First-principles data

With DD-RSH-CAM, we obtain for Se vacancy in SrCaSe2 (P4/nmm) (site 2c at 0.25 0.25 0.38) (remark: further charges may be stable) an E(2+/1+) - E_VBM of 1.99 eV, an E_CBM - E(2+/1+) of 1.63 eV, an E(1+/0) - E_VBM of 2.94 eV and an E_CBM - E(1+/0) of 0.69 eV.
Calculations on the (100) facet of orthorhombic BaTa2O6 (barium tantalum oxide) (Pmma) (terminated by half a plane of BaO over O, from the bulk band edges) with r2SCAN yield an E_vac − E_CBM of 2.61 eV.
With HSE06, we obtain for the (110) facet of tetragonal Ba3SrTi4O12 (barium strontium titanium oxide) (I4mm) (terminated by half a plane of O over Ba2Ti2O2, from the bulk band edges) an E_vac − E_VBM of 6.72 eV.
Calculations on the (01-13) trigonal NiO2H2 surface (P-3m1) (terminated by H (out of NiH2) over O, NiH (out of NiH2) and O) with r2SCAN+U+rVV10 yield a change in distance of the outermost H atoms from the slab midplane on relaxation of -0.06 Å.
Calculations on an oxygen monovacancy in tetragonal AgLaOS (P4/nmm) with DD-RSH-CAM (remark: further charges may be stable; The perfect crystal gains by a distortion that a defect or a carrier set off in another calculation, so it is probably unstable at 0 K, and these numbers are for the undistorted form) yield an E(2+/1+) - E_VBM of 1.95 eV and an E_CBM - E(2+/1+) of 0.86 eV.
With r2SCAN with HSE06 band edges, we obtain for Pm on Ca's site in CaBi6V4O20 (P-1) (remark: further charges may be stable; 4f levels left out) an E(1+/0) - E_VBM of 3.18 eV and an E_CBM - E(1+/0) of 0.80 eV.
Calculations on rhombohedral Sr2PtCu intermetallic (R3m) with r2SCAN+rVV10 yield an electronic density of states N(E_F) with SO coupling of 0.73 per eV per atom.
With r2SCAN, we obtain for the (110) surface of CrNiB3 (Cmcm) (ending in half a plane of Cr over half a plane of Cr and Ni) an atom-projected moment m of the Cr atoms closest to the surface of 2.68 μ_B.
With HSE06, we obtain for a pair made of a zinc dopant on an aluminum site and interstitial copper in alpha-Al2O3 (remark: Zn_Al–Cu_i can rearrange into a lower defect) an E_b (> 0 is attractive) for E_F at midgap of 0.76 eV and an E_b (> 0 is attractive) for neutral defects of 7.45 eV.
With r2SCAN, we obtain for the (001) facet of monoclinic CaGa2O4 (calcium gallium oxide) (P2_1/c) (terminated by 2 O over O, O, CaGa, CaGa, Ga, Ga, O, O, 2 O, 2 O, O, O, Ga, Ga, CaGa and Ga, from the bulk band edges) an E_vac − E_CBM of 3.42 eV.
With HSE06, we obtain for the (110) monoclinic ZrAsO4F surface (C2/m) (terminated by F over O, from the bulk band edges) an E_vac − E_CBM of 3.76 eV.
Calculations on interstitial hydrogen in triclinic Ag2VO6As (P-1) (in the growth that favours it most) with r2SCAN with HSE06 band edges yield a formation energy at the VBM for charge state +1 of -1.01 eV, a formation energy at the VBM for charge state 0 of 1.08 eV and a formation energy at the VBM for charge state -1 of 4.27 eV.
Calculations on rhombohedral Ca2PtAl intermetallic (R3m) with r2SCAN+rVV10 yield an E_exfol of 42.9 meV Å⁻², an energy of exfoliation of 170 meV/atom, a Fermi-level DOS of the isolated layer of 0.70 per eV per atom, a work function W of the 2D sheet of 2.62 eV and a layer height h from lowest to highest nucleus of 3.62 Å.
With r2SCAN, we obtain for the (10-11) facet of rhombohedral YScO3 (yttrium scandium oxide) (R-3) (terminated by O over Sc, from the bulk band edges) an E_vac − E_VBM of 6.00 eV.
With HSE06, we obtain for an indium-on-copper antisite in 2H delafossite InCuO2 (remark: further charges may be stable) an E(2+/1+) - E_VBM of 0.34 eV, an E_CBM - E(2+/1+) of 1.34 eV, an E(1+/0) - E_VBM of 1.16 eV and an E_CBM - E(1+/0) of 0.52 eV.
Calculations on Ce on In's site in zinc-blende InP (F-43m) (in the growth that favours it most) with r2SCAN+rVV10 with HSE06 band edges yield a formation energy with the Fermi level at midgap of 2.04 eV.